First-principles data

Within r2SCAN+rVV10, the surface of amorphous HfO2, initially clean, with HBr adsorbed at an areal density of 2.5 nm⁻² (cell area 1.20 nm²) (remark: a rebuilt layer, which a real surface needn't reach; from a provisional projection; one patch of a glass that a learned potential made) is found to have a mean H-O ICOHP (added H bonded to 1 O) of -9.11 eV and a mean H-O bond order ICOBI (added H bonded to 1 O) of 0.76.